Simulation summary

## hexagonal tripotassium phosphide (P6$_3$/mmc, no. 194), (0001) facet, K termination above KP, from the bulk band edges
HSE06 results
conduction band minimum below the vacuum level: 1.40 eV

## orthorhombic KCuAlF$_6$ (Pnma, no. 62), (001) facet, 2 F termination above F, from the bulk band edges
HSE06 results
conduction band minimum below the vacuum level: 4.73 eV